When RuO4/Ge(100)-p(2×2), clean surface with buckled dimers (non-dissociative adsorption, θ = 0.78 nm⁻²) is calculated with r²SCAN+rVV10, the deformation energy of the surface is 1.33 eV, the deformation energy of the adsorbate is 2.86 eV, the interaction energy of the deformed adsorbate and surface is -7.78 eV, the nonlocal dispersion term of the adsorption energy is -0.29 eV, the zero-point energy change on adsorption is -0.01 eV and the highest harmonic wavenumber of the adsorbate is 981 cm-1. We ran r²SCAN+rVV10 on H2Se on TiN(111) with surface NH groups at full coverage in the next nitrogen lattice positions (non-dissociative adsorption, θ = 1.08 nm⁻²) (remark: an idealized termination) and found that its deformation energy of the surface is 0.03 eV, its deformation energy of the adsorbate is 0.00 eV, its interaction energy of the deformed adsorbate and surface is -0.29 eV, its nonlocal dispersion term of the adsorption energy is -0.15 eV, its zero-point energy change on adsorption is 0.03 eV and its highest harmonic wavenumber of the adsorbate is 2410 cm-1. We ran r²SCAN+rVV10 on (benzene)(1,3-cyclohexadiene)ruthenium adsorbed on Si0.5Ge0.5(100)-(2×1), with one H on each dimer atom (non-dissociative adsorption, θ = 0.82 nm⁻²) (remark: one random arrangement of the alloy; at best metastable, as a reacted form is lower in r2SCAN+rVV10) and found that its deformation energy of the surface is 0.00 eV, its deformation energy of the adsorbate is 0.01 eV, its interaction energy of the deformed adsorbate and surface is -0.58 eV and its nonlocal dispersion term of the adsorption energy is -0.46 eV. We ran r²SCAN+rVV10 on WCl5 adsorbed on bare MgO(100) (coverage 0.71 per nm², intact) (remark: a bond of the surface opens) and found that its deformation energy of the surface is 2.04 eV, its deformation energy of the adsorbate is 1.36 eV, its interaction energy of the deformed adsorbate and surface is -6.46 eV, its nonlocal dispersion term of the adsorption energy is -0.52 eV, its zero-point energy change on adsorption is 0.03 eV and its highest harmonic wavenumber of the adsorbate is 408 cm-1. When AsH3 adsorbed on bare Cu(111) (coverage 1.14 per nm², intact) is calculated with r²SCAN+rVV10, the deformation energy of the surface is 0.03 eV, the deformation energy of the adsorbate is 0.05 eV, the interaction energy of the deformed adsorbate and surface is -0.82 eV, the nonlocal dispersion term of the adsorption energy is -0.23 eV, the zero-point energy change on adsorption is 0.05 eV and the highest harmonic wavenumber of the adsorbate is 2206 cm-1. We ran r²SCAN+rVV10 on GaMe3 adsorbed on β-Si3N4(0001) with 6.0 OH and 6.0 NH per nm² (non-dissociative adsorption, θ = 0.67 nm⁻²) (remark: the surface is metastable, as it has a lower form) and found that its deformation energy of the surface is 0.18 eV, its deformation energy of the adsorbate is 0.10 eV, its interaction energy of the deformed adsorbate and surface is -1.07 eV and its nonlocal dispersion term of the adsorption energy is -0.32 eV. We ran r²SCAN+rVV10 on C2H4 on rutile-phase SnO2(110) bearing 4.7 singly coordinated OH and 4.7 bridging OH per nm² (non-dissociative adsorption, θ = 0.78 nm⁻²) and found that its deformation energy of the surface is 0.04 eV, its deformation energy of the adsorbate is 0.00 eV, its interaction energy of the deformed adsorbate and surface is -0.33 eV, its nonlocal dispersion term of the adsorption energy is -0.16 eV, its zero-point energy change on adsorption is 0.03 eV and its highest harmonic wavenumber of the adsorbate is 3222 cm-1. We ran r²SCAN+rVV10 on Ru(EtCp)2 adsorbed on AlN(0001), with NH2 on three in four of the top Al atoms and NH3 on the rest (non-dissociative adsorption, θ = 1.00 nm⁻²) (remark: the slab has an unscreened polarization field) and found that its deformation energy of the surface is 0.01 eV, its deformation energy of the adsorbate is 0.04 eV, its interaction energy of the deformed adsorbate and surface is -0.73 eV and its nonlocal dispersion term of the adsorption energy is -0.58 eV. We ran r²SCAN+rVV10 on GaMe3 adsorbed on bare bixbyite Y2O3(111) (non-dissociative adsorption, θ = 0.52 nm⁻²) and found that its deformation energy of the surface is 0.21 eV, its deformation energy of the adsorbate is 0.53 eV, its interaction energy of the deformed adsorbate and surface is -2.93 eV and its nonlocal dispersion term of the adsorption energy is -0.40 eV. When BuPO3H2 adsorbed on hydroxylated monoclinic HfO2(-111), with 2.3 terminal OH and 2.3 bridging OH per nm² (non-dissociative adsorption, θ = 0.76 nm⁻²) is calculated with r²SCAN+rVV10 (remark: at best metastable, as a reacted form is lower in r2SCAN+rVV10), the deformation energy of the surface is 0.61 eV, the deformation energy of the adsorbate is 0.57 eV, the interaction energy of the deformed adsorbate and surface is -3.84 eV and the nonlocal dispersion term of the adsorption energy is -0.55 eV. When HCOOH/Si(100)-p(2×2), clean surface with buckled dimers (non-dissociative adsorption, θ = 0.85 nm⁻²) is calculated with r²SCAN+rVV10 (remark: at best metastable, as a reacted form is lower in r2SCAN+rVV10), the deformation energy of the surface is 0.35 eV, the deformation energy of the adsorbate is 3.31 eV, the interaction energy of the deformed adsorbate and surface is -5.32 eV, the nonlocal dispersion term of the adsorption energy is -0.16 eV, the zero-point energy change on adsorption is 0.03 eV and the highest harmonic wavenumber of the adsorbate is 3619 cm-1. When GaMe3 adsorbed on Ru(0001), with a full layer of H in fcc hollows (coverage 0.99 per nm², intact) is calculated with r²SCAN+rVV10, the deformation energy of the surface is 0.00 eV, the deformation energy of the adsorbate is 0.03 eV, the interaction energy of the deformed adsorbate and surface is -0.63 eV and the nonlocal dispersion term of the adsorption energy is -0.43 eV. We ran r²SCAN+rVV10 on adsorbed B2H6 on 4H-SiC(0001):OH with every surface Si site bearing one OH (non-dissociative adsorption, θ = 1.02 nm⁻²) (remark: an idealized termination) and found that its deformation energy of the surface is 0.01 eV, its deformation energy of the adsorbate is 0.00 eV, its interaction energy of the deformed adsorbate and surface is -0.27 eV and its nonlocal dispersion term of the adsorption energy is -0.17 eV. We ran r²SCAN+rVV10 on HF adsorbed on zinc-blende ZnS(110), with one H2S for each top Zn, a third of them split into SH and H (non-dissociative adsorption, θ = 0.82 nm⁻²) (remark: the surface is metastable, as it has a lower form) and found that its deformation energy of the surface is 0.10 eV, its deformation energy of the adsorbate is 0.06 eV, its interaction energy of the deformed adsorbate and surface is -0.72 eV, its nonlocal dispersion term of the adsorption energy is -0.07 eV, its zero-point energy change on adsorption is 0.06 eV and its highest harmonic wavenumber of the adsorbate is 3047 cm-1. When Ta(NtBu)(NEt2)3 adsorbed on bare Mo(110) (non-dissociative adsorption, θ = 0.65 nm⁻²) is calculated with r²SCAN+rVV10, the deformation energy of the surface is 0.68 eV, the deformation energy of the adsorbate is 6.35 eV, the interaction energy of the deformed adsorbate and surface is -10.53 eV and the nonlocal dispersion term of the adsorption energy is -2.00 eV. We ran r²SCAN+rVV10 on H2 on the (101) face of low-cristobalite SiO2 bearing 4.9 single silanol groups per nm² (non-dissociative adsorption, θ = 0.61 nm⁻²) and found that its deformation energy of the surface is 0.00 eV, its deformation energy of the adsorbate is 0.00 eV, its interaction energy of the deformed adsorbate and surface is -0.07 eV, its nonlocal dispersion term of the adsorption energy is -0.04 eV, its zero-point energy change on adsorption is 0.04 eV and its highest harmonic wavenumber of the adsorbate is 4394 cm-1. We ran r²SCAN+rVV10 on Si(OEt)4 adsorbed on a free sheet of graphene (non-dissociative adsorption, θ = 0.77 nm⁻²) and found that its deformation energy of the surface is 0.00 eV, its deformation energy of the adsorbate is 0.08 eV, its interaction energy of the deformed adsorbate and surface is -0.82 eV and its nonlocal dispersion term of the adsorption energy is -0.55 eV. We ran r²SCAN+rVV10 on bare m-ZrO2(-111) with adsorbed BCl3 (non-dissociative adsorption, θ = 0.75 nm⁻²) and found that its deformation energy of the surface is 1.19 eV, its deformation energy of the adsorbate is 2.36 eV, its interaction energy of the deformed adsorbate and surface is -6.42 eV, its nonlocal dispersion term of the adsorption energy is -0.41 eV, its zero-point energy change on adsorption is 0.03 eV and its highest harmonic wavenumber of the adsorbate is 1178 cm-1. When acetic acid adsorbed on bare bixbyite In2O3(111) (coverage 0.56 per nm², intact) is calculated with r²SCAN+rVV10 (remark: at best metastable, as a reacted form is lower in r2SCAN+rVV10), the deformation energy of the surface is 0.64 eV, the deformation energy of the adsorbate is 1.94 eV, the interaction energy of the deformed adsorbate and surface is -3.70 eV and the nonlocal dispersion term of the adsorption energy is -0.31 eV. When HBr adsorbed on chlorinated rutile TiO2(110), with 2.6 terminal Cl and 2.6 bridging Cl per nm² (coverage 0.87 per nm², intact) is calculated with r²SCAN+rVV10 (remark: at best metastable, as a reacted form is lower in r2SCAN+rVV10), the deformation energy of the surface is 0.12 eV, the deformation energy of the adsorbate is 0.01 eV, the interaction energy of the deformed adsorbate and surface is -0.70 eV, the nonlocal dispersion term of the adsorption energy is -0.23 eV, the zero-point energy change on adsorption is 0.04 eV and the highest harmonic wavenumber of the adsorbate is 2331 cm-1. When MoCl5 adsorbed on bare RuAl(110) (coverage 1.00 per nm², intact) is calculated with r²SCAN+rVV10 (remark: at best metastable, as a reacted form is lower in r2SCAN+rVV10), the deformation energy of the surface is 0.72 eV, the deformation energy of the adsorbate is 2.23 eV, the interaction energy of the deformed adsorbate and surface is -8.06 eV, the nonlocal dispersion term of the adsorption energy is -0.74 eV, the zero-point energy change on adsorption is 0.03 eV and the highest harmonic wavenumber of the adsorbate is 341 cm-1. When HexSH adsorbed on amorphous Al2O3 with 7.2 OH per nm² (non-dissociative adsorption, θ = 0.45 nm⁻²) is calculated with r²SCAN+rVV10 (remark: one small patch, and a learned potential made the glass; the surface is metastable, as it has a lower form), the deformation energy of the surface is 0.31 eV, the deformation energy of the adsorbate is 0.02 eV, the interaction energy of the deformed adsorbate and surface is -1.42 eV and the nonlocal dispersion term of the adsorption energy is -0.50 eV. We ran r²SCAN+rVV10 on MoO2Cl2 on unpassivated InP(110) (non-dissociative adsorption, θ = 0.68 nm⁻²) and found that its deformation energy of the surface is 0.54 eV, its deformation energy of the adsorbate is 1.53 eV, its interaction energy of the deformed adsorbate and surface is -3.67 eV, its nonlocal dispersion term of the adsorption energy is -0.38 eV, its zero-point energy change on adsorption is 0.01 eV and its highest harmonic wavenumber of the adsorbate is 912 cm-1. When adsorbed acacH (enol) on the bare In0.5Ga0.5As(110) surface (non-dissociative adsorption, θ = 0.69 nm⁻²) is calculated with r²SCAN+rVV10 (remark: the alloy is an ordered stand-in), the deformation energy of the surface is 0.13 eV, the deformation energy of the adsorbate is 0.06 eV, the interaction energy of the deformed adsorbate and surface is -1.28 eV and the nonlocal dispersion term of the adsorption energy is -0.38 eV.